Mg2Si2As3P (C2, No. 5)
functional: Boltzmann equation in r²SCAN
r2SCAN coherence fraction κ_C/(κ_P + κ_C) at room temperature: 0.33 %
max-to-min anisotropy ratio of the phonon thermal conductivity at room temperature from r²SCAN BTE calculations: 1.08
worst-direction phonon thermal conductivity k_ph at room temperature (Boltzmann transport, r2SCAN): 17.02 W m-1 K-1
mean fractional phonon linewidth ⟨Γ/ω⟩ at room temperature from r²SCAN: 0.6 %
mean κ_lat at room temperature obtained by solving the phonon Boltzmann equation with r2SCAN force constants: 17.66 W m-1 K-1

Sr6SnO8 (Fm-3m)
functional: Boltzmann equation in r²SCAN
r2SCAN coherence fraction κ_C/(κ_P + κ_C) at room temperature: 6.29 %
max-to-min anisotropy ratio of the phonon thermal conductivity at room temperature from r²SCAN BTE calculations: 1.00
worst-direction phonon thermal conductivity k_ph at room temperature (Boltzmann transport, r2SCAN): 5.39 W m-1 K-1
mean fractional phonon linewidth ⟨Γ/ω⟩ at room temperature from r²SCAN: 2.6 %
mean κ_lat at room temperature obtained by solving the phonon Boltzmann equation with r2SCAN force constants: 5.39 W m-1 K-1

Cu2TcBr6 (R-3, No. 148)
functional: Boltzmann equation in r²SCAN+rVV10
r2SCAN coherence fraction κ_C/(κ_P + κ_C) at room temperature: 12.23 %
mean fractional phonon linewidth ⟨Γ/ω⟩ at room temperature from r²SCAN: 4.7 %

Ca2NdNbO6 (Pc)
functional: Boltzmann equation in r²SCAN
r2SCAN coherence fraction κ_C/(κ_P + κ_C) at room temperature: 38.83 %
max-to-min anisotropy ratio of the phonon thermal conductivity at room temperature from r²SCAN BTE calculations: 1.10
worst-direction phonon thermal conductivity k_ph at room temperature (Boltzmann transport, r2SCAN): 1.54 W m-1 K-1
mean fractional phonon linewidth ⟨Γ/ω⟩ at room temperature from r²SCAN: 5.3 %
mean κ_lat at room temperature obtained by solving the phonon Boltzmann equation with r2SCAN force constants: 1.64 W m-1 K-1

Cu2HgSiSeS3 (Cm, No. 8)
functional: Boltzmann equation in r²SCAN
r2SCAN coherence fraction κ_C/(κ_P + κ_C) at room temperature: 8.40 %
max-to-min anisotropy ratio of the phonon thermal conductivity at room temperature from r²SCAN BTE calculations: 1.94
worst-direction phonon thermal conductivity k_ph at room temperature (Boltzmann transport, r2SCAN): 0.82 W m-1 K-1
mean fractional phonon linewidth ⟨Γ/ω⟩ at room temperature from r²SCAN: 4.2 %
mean κ_lat at room temperature obtained by solving the phonon Boltzmann equation with r2SCAN force constants: 1.33 W m-1 K-1

BaCu2GeS4 (P3121, No. 152)
functional: Boltzmann equation in r²SCAN
r2SCAN coherence fraction κ_C/(κ_P + κ_C) at room temperature: 10.71 %
max-to-min anisotropy ratio of the phonon thermal conductivity at room temperature from r²SCAN BTE calculations: 1.08
worst-direction phonon thermal conductivity k_ph at room temperature (Boltzmann transport, r2SCAN): 1.71 W m-1 K-1
mean fractional phonon linewidth ⟨Γ/ω⟩ at room temperature from r²SCAN: 4.6 %
mean κ_lat at room temperature obtained by solving the phonon Boltzmann equation with r2SCAN force constants: 1.80 W m-1 K-1

ordered Ba0.25Sr0.75O (Pm-3m, No. 221)
functional: Boltzmann equation in r²SCAN
r2SCAN coherence fraction κ_C/(κ_P + κ_C) at room temperature: 7.61 %
max-to-min anisotropy ratio of the phonon thermal conductivity at room temperature from r²SCAN BTE calculations: 1.00
worst-direction phonon thermal conductivity k_ph at room temperature (Boltzmann transport, r2SCAN): 4.01 W m-1 K-1
mean fractional phonon linewidth ⟨Γ/ω⟩ at room temperature from r²SCAN: 5.7 %
mean κ_lat at room temperature obtained by solving the phonon Boltzmann equation with r2SCAN force constants: 4.01 W m-1 K-1

Ruddlesden–Popper Ba3Zr2O7
functional: Boltzmann equation in r²SCAN
r2SCAN coherence fraction κ_C/(κ_P + κ_C) at room temperature: 14.08 %
max-to-min anisotropy ratio of the phonon thermal conductivity at room temperature from r²SCAN BTE calculations: 1.89
worst-direction phonon thermal conductivity k_ph at room temperature (Boltzmann transport, r2SCAN): 1.97 W m-1 K-1
mean fractional phonon linewidth ⟨Γ/ω⟩ at room temperature from r²SCAN: 4.4 %
mean κ_lat at room temperature obtained by solving the phonon Boltzmann equation with r2SCAN force constants: 3.13 W m-1 K-1